With DFT-PBEsol, we obtain for tetragonal Co3Pt (space group No. 139) an E_f of -0.04 eV per atom.
Calculations on tetragonal Fe4CoPt3 (space group No. 123) (at the lattice parameters of Fe4CoNi3) with DFT-PBEsol yield a calculated energy band gap of 0.00 eV.